First-principles data

| formula | case | functional | remark | result |
|---|---|---|---|---|
| Al(C2H5)2(EtCp) adsorbed on Al/Co-terminated CoAl(110) | - | r2SCAN+rVV10//rev-vdW-DF2 | the same calculation in rev-vdW-DF2 missed its lab check on binding energies; the slab's lower magnetic state isn't used | adsorption free energy in the harmonic approximation at 200 °C and 10 Pa -1.97 eV; adsorption free energy in the harmonic approximation at 300 °C and 10 Pa -1.62 eV; adsorption free energy in the harmonic approximation at 400 °C and 10 Pa -1.27 eV |
| the reaction Ru(cyclo[C(CH(CH3)2)CHCHC(CH2)CHCH])(chd)* → Ru(chd)* + cyclo[C(CH(CH3)2)CHCHC(CH2)CHCH]* on Ru(0001) | chd: 1,3-cyclohexadiene | optB88-vdW//rev-vdW-DF2 | the same calculation in rev-vdW-DF2 missed its lab check | activation energy from the adsorbed reactant 0.63 eV |
| gas-phase dissociation SiMe3(CH2Ph) → SiMe2(CH2Ph) + CH3 | - | r2SCAN-D4//ωB97X-D3(BJ) | not checked against measurements | bond strength (BDE, 0 K) 3.60 eV |
| otherwise uncovered (001) face of silicon in its 2×1 reconstruction | band of the bend of SnH bonded to three Si (2 modes per cell) at the reacting site before the step Cl* + H* → HCl(g) (at neighbouring atoms of two dimers in one row (Si-Cl and Sn-H)), cell area 2.4 nm² | rev-vdW-DF2 | - | intensity-weighted band centre (harmonic) 433 cm^-1 |
| W solute at the CSL-matched Mo(110)‖Ru(0001) interface | area per solute 1.05 nm², surface cell ratio 15:16, relative rotation 24.7°, residual Ru strain 3% / 0.9% | RPBE | not checked against measurements; an idealized interface, with no sites tried inside the Ru | E_seg at the most favorable segregation site, relative to a substitutional site in bulk Mo (negative if bound) 0.01 eV |
| vacancy-compensated Mg-doped Pca2₁ Hf0.5Zr0.5O2, Mg on 3.12% of cation sites and vacancies on 1.56% of O sites | ε_biax = -2%, (111) film, one Zr16Hf15MgO63 SQS, monodomain, axes: 1 long, 3 along P (P = 0 in fluorite) | r2SCAN | not checked against measurements | elastic modulus C44 87 GPa; elastic modulus C55 87 GPa; elastic modulus C66 124 GPa |
| vacancy-compensated Y-doped Pca2₁ ZrO2, Y on 12.5% of cation sites and vacancies on 3.12% of O sites | (001) epitaxial film, +2% biaxial strain, alloy modeled by one Zr28Y4O62 SQS | PBEsol | not checked against measurements; a more distorted form of the stress-free polar phase is lower | direction-averaged clamped-strain static permittivity 28.2; out-of-plane static dielectric constant at fixed strain 30.8; tr(ε∞)/3 5.28; ε11^S (static, a = long axis) 23.6; static relative permittivity εr along the b axis at constant strain 30.3; εcc(0) at fixed strain, c being the polar axis 30.8 |
| the gas-phase dissociation MnO2F → MnO2 + F | - | ωB97M-V//ωB97X-D3(BJ) | not checked against measurements; a ground state's spin is unsure | bond strength (BDE, 0 K) 4.26 eV |
| amorphous In2O3 (a-In2O3) | In atom (bonded to 5 O and 1 H; to 5 O without the defect; 2.25 Å from the defect) at an O vacancy holding one H (charge +1; as H on metal; the missing O was bonded to 4 In; nearest metals In at 1.8 Å, In at 2.6 Å, In at 2.6 Å, In at 3.6 Å and In at 3.6 Å) | LAK on r2SCAN geometries | such values missed their lab check, which had only other elements; a learned potential made the glass; includes a lasting rearrangement of the glass | ¹¹⁵In C_Q -328 MHz |
| germanium | N_Ge center, most stable geometry for each charge state | r2SCAN | - | Ω_rel for q = +1 with EF at the valence-band maximum -23.5 Å^3; relaxation volume in charge state +1 with the Fermi level at the conduction band minimum -16.0 Å^3; strain derivative of the defect formation energy, dE_f/dε, for biaxial tension in the (001) plane, q = +1, EF at the VBM 137 meV/%; first derivative of the defect formation energy with respect to tensile strain, [110] uniaxial stress, q = +1, Fermi level pinned at the top of the valence band 67 meV/% |
| aluminum nitride | Ag_Al center | G0W0 from r2SCAN + r2SCAN relaxation energies | less sure for a partly filled d or f shell; the host's gap may be too narrow; not converged with the cell's size; not checked against measurements | E(-/2-) - E_VBM 2.86 eV |
| Al at the Σ7 (321)[-111] symmetric tilt grain boundary in bcc Mo | 1.08 solute atoms per nm² | r2SCAN | this method missed its lab check | E_seg at the most stable site (reference: most stable site in bulk Mo, negative = bound) -0.41 eV |
| aqueous complexation reaction [Ga(H2O)6]³⁺ + C2H2N3⁻ = [Ga(C2H3N3)(OH)(H2O)4]²⁺ + H2O | ligand, in any protonation state: 1,2,3-triazole | ωB97M-V/SMD//B3LYP-D4 with 12 explicit outer waters plus a DLPNO-CCSD(T) correction found without them | the same calculation in ωB97M-V/SMD missed its lab check; the method's mean absolute error on like measurements is 2.3 log units | log10 of the association constant at 25 °C 7.9 |
| amorphous In-Zn-O with In:Zn = 1:3 | O atom (bonded to 3 In and 1 Zn; 2.71 Å from the defect) at interstitial H (charge -1; as H on metal; nearest metals Zn at 1.6 Å, Zn at 1.7 Å, In at 2.7 Å, Zn at 2.7 Å and In at 2.8 Å) | r2SCAN | not checked against measurements; a learned potential made the glass; usually not the lowest form at this charge; without the cell's charged background, about 0.2 eV higher per unit of positive charge; with the core hole its sign may differ | ΔEB(O 1s, initial state) with respect to the pristine-film O average 0.13 eV; initial-state O 1s core-level shift (CLS) from the same atom's binding energy in the pristine structure 0.11 eV |
| hydrogen interstitial (H_i) in amorphous In-Ga oxide with In:Ga = 2:1 | averaged over 3 sites with neighbourhood 1 In + 1 Ga | HSE06 | a learned potential made the glass; probably too shallow; leaves out levels buried in the valence band | filled Kohn-Sham level of H relative to the conduction band minimum, charge -1 -1.79 eV |
| an O vacancy in amorphous In-Ga-Zn oxide (In:Ga:Zn = 1:3:6) | 154-atom sample no. 5, Fermi level at the conduction band minimum, against ½O2 | HISS | a learned potential made the glass; not checked against measurements | sum of the lowest formation energy and the long-range migration barrier, charge +2 5.16 eV |